PBEsol ΔSCF on r²SCAN+rVV10 geometries gives a C atom (bonded to 3 H and C) of intact adsorbed acetic acid on adsorbate-free Ru(0001) (coverage 0.99 per nm²) (remark: not checked against measurements; the hole is probably overscreened in this small cell; a charge-transfer final state, so the main line may lie higher) a core-level C 1s binding-energy shift (relative to C bonded to 3 H and C in gaseous AcOH, after adding the adsorbate-free surface's work function) of -0.64 eV. PBEsol ΔSCF on r²SCAN+rVV10 geometries predicts that a C atom (in C5MoO5; bonded to O and Mo, and to Mo of the surface) of reacted Mo(CO)6 (split into C5MoO5 (on Mo and O) and CO (on Mo)) on Mo(110), with half a layer of O in threefold hollows (2×1) (coverage 0.89 per nm²) (remark: not checked against measurements; other products may be lower) has a core-level C 1s binding-energy shift (relative to C bonded to O and Mo in gaseous hexacarbonylmolybdenum, after adding the adsorbate-free surface's work function) of -2.50 eV. PBEsol ΔSCF on r²SCAN+rVV10 geometries gives a C atom (in CH3; bonded to 3 H, and to Si of the surface) of reacted AlMe3 (split into C2H6Al (on F and O) and CH3 (on Si)) on amorphous SiO2 with 4.1 F per nm² (coverage 0.69 per nm²) (remark: not checked against measurements; one small patch, and a learned potential made the glass; the surface is metastable, as it has a lower form; other products may be lower) a core-level C 1s binding-energy shift (relative to C bonded to 3 H and Al in gaseous AlMe3) of 0.96 eV. RPBE ΔSCF on r²SCAN+rVV10 geometries gives a C atom (in C6H18N3Ti; bonded to 3 H and N; one of 6 alike) of the adsorbed product of the step Ti(NMe2)4 → Ti(NMe2)3* + NMe2* on bare Cu(111) (coverage 1.14 per nm²) (remark: not checked against measurements; the product may have lower forms) a core-level C 1s binding-energy shift (relative to C bonded to 3 H and N in gaseous Ti(NMe2)4, after adding the adsorbate-free surface's work function) of -0.66 eV. HSE06 ΔSCF on r²SCAN+rVV10 geometries predicts that a C atom (in C2H6N; bonded to 3 H and N; one of 2 alike) of the adsorbed product of the step SiMe3(NMe2) → SiMe3* + NMe2* on bare Si(100) slab with p(2×2) dimer buckling (coverage 0.85 per nm²) (remark: not checked against measurements; the product may have lower forms) has a core-level C 1s binding-energy shift (relative to C bonded to 3 H and N in gaseous SiMe3(NMe2)) of -0.95 eV. PBEsol ΔSCF on r²SCAN+rVV10 geometries gives a C atom (bonded to 2 O, and to O of the surface) of intact adsorbed CO2 on amorphous InGaZnO4 with 6.9 OH per nm² (coverage 0.86 per nm²) (remark: not checked against measurements; one small patch, and a learned potential made the glass; the surface is metastable, as it has a lower form; at best metastable, as a reacted form is lower; a bond of the surface opens) a core-level C 1s binding-energy shift (relative to C bonded to 2 O in gaseous CO2) of -3.38 eV. PBEsol ΔSCF on r²SCAN+rVV10 geometries gives a C atom (bonded to 3 C) of intact adsorbed benzaldehyde on hydroxylated monoclinic HfO2(-111), with 2.3 terminal OH and 2.3 bridging OH per nm² (coverage 0.76 per nm²) (remark: not checked against measurements) a core-level C 1s binding-energy shift (relative to C bonded to 3 C in gaseous benzaldehyde) of -0.04 eV. RPBE ΔSCF on r²SCAN+rVV10 geometries gives a C atom (in C2CoNO3; bonded to O and Co; one of 2 alike) of reacted Co(CO)3(NO) (split into C2CoNO3 (on Co and Si) and CO (on Co)) on (111)-oriented CoSi<sub>2</sub> with a bare surface ending in the atomic planes Si, Co, Si (coverage 0.91 per nm²) (remark: not checked against measurements; other products may be lower) a core-level C 1s binding-energy shift (relative to C bonded to O and Co in gaseous Co(CO)3(NO), after adding the adsorbate-free surface's work function) of -2.27 eV. r²SCAN ΔSCF on r²SCAN+rVV10 geometries predicts that a C atom (bonded to H and 2 C; one of 5 alike) of intact adsorbed MgCp2 on bare, unpassivated (0001) surface of the α polymorph of Al<sub>2</sub>O<sub>3</sub> (coverage 0.73 per nm²) (remark: not checked against measurements; partly dissociated, with a bond stretched by over 18%) has a core-level C 1s binding-energy shift (relative to C bonded to H, 2 C and Mg in gaseous MgCp2) of -1.06 eV, an initial-state part of the C 1s shift (relative to C bonded to H, 2 C and Mg in gaseous MgCp2) of -0.19 eV and a final-state (screening) part of the C 1s shift (relative to C bonded to H, 2 C and Mg in gaseous MgCp2) of -0.87 eV. HSE06 ΔSCF on r²SCAN geometries predicts that a pair made of substitutional carbon on the silicon site and substitutional phosphorus on the silicon site (CSi–PSi) in β-Si<sub>3</sub>N<sub>4</sub> (charge -1, atom: C with 3 N at 1.51 to 1.53 Å and 1 Si at 1.95 Å, part of the defect) (remark: such values missed their lab check) has a core-level C 1s binding-energy shift (relative to C on Si's site at charge 0) of -4.20 eV. HSE06 ΔSCF on r²SCAN geometries gives C on O's site next to interstitial H in monoclinic ZrO2 (space group P21/c) (charge -1, on the O site with 4 Zr at 2.15 to 2.27 Å, atom: C with 1 H at 1.10 Å, 4 Zr at 2.19 to 2.26 Å and 5 O at 2.67 to 2.80 Å, part of the defect) (remark: such values missed their lab check) a core-level C 1s binding-energy shift (relative to interstitial C at charge +4) of -11.39 eV. PBEsol ΔSCF on r²SCAN+rVV10 geometries predicts that a C atom (in C2H3O; bonded to 3 H and C) of reacted acetic acid (split into C2H3O (on Ta) and OH (on Ta)) on adsorbate-free Ta(110) (coverage 0.81 per nm²) (remark: not checked against measurements; other products may be lower) has a core-level C 1s binding-energy shift (relative to C bonded to 3 H and C in gaseous AcOH, after adding the adsorbate-free surface's work function) of -1.92 eV.